Formula & Space group & System & Method & Result \\
\hline
Mo$_5$Al & Cmmm & - & HSE06 & lowest optical phonon frequency at Γ (imaginary shown as negative) 161.3 cm^-1 \\
hexagonal Gd2O3 & P-3m1 & -1.6% biaxial strain in the (11-20) plane & PBEsol & highest spin magnetic moment among all atomic sites 6.777 Bohr magnetons; energy relative to the unstrained structure 4.478 meV per atom; average in-plane stress (tensile positive) -3.043 GPa \\
Al$_3$In$_3$As$_4$P$_2$ & Cm & at 2 gigapascals & GW (G0W0 from r2SCAN) & theoretical bandgap 1.9 eV \\
AlY$_2$BN$_4$ & P$\bar{6}$m2 & - & LAK & density of states within about 0.2 eV of the Fermi energy 0.528 states/eV per atom \\
α-MoNiO$_4$ & - & biaxially strained by +0.8% in the (100) plane & HSE06 & largest Ni–ligand distance in the first coordination shell 2.104 Å; lattice strain perpendicular to the (100) planes -0.866 % \\
AlGaCu$_2$S$_4$ & I$\bar{4}$ & under uniaxial strain of +3% in the [110] direction & LDA (VWN) & theoretical bandgap 1.1 eV \\
ordered WS$_{1.5}$Se$_{0.5}$ & R3m & R3m ordering, 15% unlike pairs & HSE06+D3(BJ) & theoretical bandgap 1.4 eV \\
Bi$_2$Cd$_4$O & I4/mmm & in the Ca$_4$Bi$_2$O lattice & HSE06 & theoretical bandgap 0.0 eV \\